According to r2SCAN shifted to the HSE06 gap + SOC, BaNpO4(OH)·H2O (P-1) has a RI at 589 nm (vibration direction 57° from b) of 1.75, a RI at 589 nm (vibration direction 36° from b) of 1.91 and a n(589 nm) at 20° from the a axis of 1.98.
According to hybrid DFT (HSE06), CsPr(SO4)2 (Pnna) (remark: 4f levels left out) has a calculated bandgap energy of 7.32 eV.
At the DFT (r2SCAN) level, Ti3InH (titanium indium hydride) (Pm-3m, No. 221) shows a magnetic moment of 0.00 Bohr magnetons per atom.
At the r2SCAN+rVV10 level, RbHg2AuCl8 (rubidium mercury gold chloride) (P-1, No. 2) shows an occupation n_4p per Rb atom of 6.0, a centre of gravity of the occupied Rb 4p states with respect to the top of the valence band of -8.85 eV, an occupation n_5d per Hg atom of 9.9, a centre of gravity of the occupied Hg 5d states with respect to the top of the valence band of -5.38 eV, an occupation n_5d per Au atom of 9.0 and a centre of gravity of the occupied Au 5d states with respect to the top of the valence band of -3.57 eV.